DFT results

Q: What does r2SCAN give for ZrSi2O6 (C2/c)?
A: The maximum over directions of the r2SCAN lattice thermal conductivity (LTC) at room temperature is 12.20 W/m-K.

Task: estimate the AMSET without the carriers' screening of phonons (r2SCAN's bands fitted to HSE06's, with spin-orbit coupling) result for AlInCu2SeS3 (P1).
Answer: p-type carrier mobility at 900 K computed with AMSET 6 cm²/(V s), AMSET power factor S²σ at optimal hole doping at 900 K 20.3 μW/(cm K²), Seebeck coefficient calculated with AMSET at 900 K and a hole concentration of 10¹⁹ cm⁻³ 570 uV/K, maximum p-type thermoelectric figure of merit at 900 K (assumed κL) 1.09, AMSET hole mobility along the second-best axis at 900 K 5 cm²/(V s) and inverse hole lifetime due to polar phonons in the impurity-free crystal at 900 K 221.3 per ps